DFT results

Task: estimate the DFT (PBE) result for Na₃Mn₄O₈ (No. 12).
Answer: ΔHf -1.66 eV per atom

Q: What does r2SCAN meta-GGA give for Li₄InSbO₆ (No. 5)?
A: The ρ is 4.98 g/cc, the energy above the convex hull of competing phases is -5 meV/atom and the cohesive energy of the solid is 4.36 eV per atom.

Task: estimate the r2SCAN+rVV10 result for K2NiRuH6 (Fm-3m).
Answer: modulus of rigidity 52 GPa and tensile modulus 125 GPa

Q: What does DFT (PBE) give for NiPdF₆ (No. 148)?
A: The ρ is 4.64 g/cc, the energy above the convex hull of competing phases is -52 meV/atom and the cohesive energy of the solid is 3.40 eV per atom.